{"formula": "L12 MnPt3", "sg": "Pm-3m", "case": "(111) surface, 15.6 Å film", "xc": "r2SCAN", "work function [eV]": 5.18}